1. Nb4Ba5LiO15 [R-3m], Ta_Nb defect (3-fold site), 1 in 4: r2SCAN lattice constant a 5.803 Å, lattice constant c 35.76 Å, mean distance from the doped site to its 3 nearest neighbours 1.892 Å, change in volume per atom -0.014 %
2. AlIn2Zr3 [P4/mmm]: PBEsol energy of formation -0.42 eV per atom
3. V2Rh3 [Immm], (001) surface, 13.7 Å film: HSEsol (remark: doubtful: it includes the strain energy of another functional's geometry) surface energy 2.50 J/m²
4. Ba5CaMg4 [P4/mmm], (110) surface, 12.2 Å film: PBEsol surface energy 0.45 J/m²
5. SiGeS2 [C2]: LDA (remark: doubtful: it includes the strain energy of another functional's geometry) energy of mixing from SiS and GeS in the Imma structure 12.04 meV/atom
6. Pd2Pt5Nb [I4/mmm], Pt_Nb⁰ defect, 32-atom cell, from the pure elements: OFR2 (remark: doubtful: it includes the strain energy of another functional's geometry) defect formation energy 2.76 eV
7. InAu8 [I4/mmm]: PBEsol energy of formation -0.06 eV per atom
8. Tl2KRbCl4 [P2/m]: r2SCAN computed widest gap near the Fermi level 3.999 eV, computed gap between filled and empty levels 3.999 eV
9. W8Ta2Ti [C2/m]: EAM (force field) (remark: without LO-TO splitting) top optical phonon 283 cm⁻¹
10. AuCuSn3 [P-1]: PBEsol lowest optical phonon at the zone centre (negative if imaginary) 34.97 cm⁻¹
11. MoWSSe3 [P21/m], atomically thin sheet, 2 layers: HISS computed band gap 1.96 eV
12. Mo3W2V3 [Immm], (010) face, 6.5 Å film: r2SCAN density of states within about 0.2 eV of the Fermi level 1.066 states/eV per atom
13. RhNaS2 [P-3m1], (11-20) face, 3.6 Å film: mTASK (remark: doubtful) work function 4.83 eV
14. beta-TaNO [P21/c], (110) face, 10.5 Å film: HSE12 computed band gap 3.26 eV [measured: bulk TaNO (P21/c): band gap 2.29 eV]
15. Hg2MgSe3 [Imm2]: LDA (remark: doubtful: it includes the strain energy of another functional's geometry) energy of formation -0.50 eV per atom
16. Ag2BaBSe4 [I-42m], Va_Ag⁰ defect, 32-atom cell: r2SCAN density of states within about 0.4 eV of the Fermi level 0.369 states/eV per atom
17. Pd2RuSc3 [P4/mmm], Va_Ru⁰ defect, 24-atom cell: r2SCAN mean outward shift of the defect site's first shell of neighbours 0.008 Å, largest shift of a host atom 0.074 Å
18. Hf3ZrS8 [R-3m]: SevenNet-l3i5+D3(BJ) (machine-learned potential) volume 22.2 Å³ per atom
19. PdPtTe3S [P3m1], atomically thin sheet, 2 layers: r2SCAN+D3(BJ) (remark: doubtful: the average over energy may be far from the value at the Fermi level itself, and can even change the other way) density of states within about 0.2 eV of the Fermi level 0.431 states/eV per atom
20. CdHfF6, (001) film, about 8 Å thick, with Cl for the outermost F: PBEsol ionization potential 8.32 eV
21. Li14P2N6O3 [P-3], Va_N⁰ defect, 25-atom cell, from the pure elements: r2SCAN+rVV10 (remark: doubtful: it includes the strain energy of another functional's geometry) defect formation energy 4.75 eV
22. AgLaOSe [P4/nmm], Cd_Ag defect, 1 in 8: HSE06 (remark: doubtful: it includes the strain energy of another functional's geometry) substitution energy 1.11 eV
23. SnPbMgSe3 [P3m1], (11-20) face, 6.2 Å film: HSE06 computed smallest direct gap 1.054 eV
24. Ag3PS4 [Pmn21], Ta_Ag defect (site 1 of 2), 1 in 12: SCAN+rVV10 (remark: doubtful: it includes the strain energy of another functional's geometry) substitution energy 0.68 eV
25. CsReF6 [R-3], (11-20) surface, 4.0 Å film: r2SCAN electron affinity 5.33 eV
26. AlCo2Ta [Fm-3m], Mn_Al defect, 1 in 8: r2SCAN density of states within about 0.4 eV of the Fermi level 0.240 states/eV per atom, spin polarisation near the Fermi level 96.83 %, net spin moment of the cell 20 μB, largest spin moment on one atom 3.645 μB
27. ZnCd4S4Te [R3m], Cu_Cd defect (site 4 of 4), 1 in 16: PBEsol (remark: doubtful: the moment doesn't fit the electron count, so bands are partly filled on this k-mesh) net spin moment of the cell 0.554 μB, largest spin moment on one atom 0.122 μB
28. 1T-HfTe2: r2SCAN+D3(BJ) energy of formation -0.99 eV per atom
29. NbRh3 [Pm-3m], (311) surface, 7.0 Å film: LDA work function 4.36 eV
30. Ag8Ge, film with its surfaces parallel to the (100) planes, about 9 Å thick, with Au for the outermost Ag: PBEsol work function 4.99 eV
31. Al2BP2As [P3m1], Se_P defect (next to 1 B), 1 in 18: PET-MAD-S 1.6 (machine-learned potential) substitution energy -0.11 eV
32. HgLi2SiSe4 [I-42m], (100) face, 8.6 Å film: HSE06 ionization potential 5.45 eV